| Crystal | Space group | System | Method | Calculated smallest direct gap [eV] |
|---|---|---|---|---|
| Mg2HgZnTe4 | R3m | (11-20) face, 6.9 Å film | RPBE | 1.910 |
| SnSSe | P6_3mc | - | LDA | 0.739 |
| Al4PAs2Sb | R3m | - | HSEsol | 1.270 |
| GaTaC2 | R3m | (11-20) face, 6.9 Å film | PBE0@PBE | 2.138 |
| Ga2Al2PN3 | Fmm2 | (110) face, 9.5 Å film | HSE06@PBE | 1.793 |
| AlBN2 | Cm | - | r²SCAN | 3.345 |
| ordered SnS1.5Se0.5 | Pm | - | PBE+D3(BJ) | 0.807 |
| ZrGeTe4 | Cmc21 | sheet, 1 layer | LDA | 0.664 |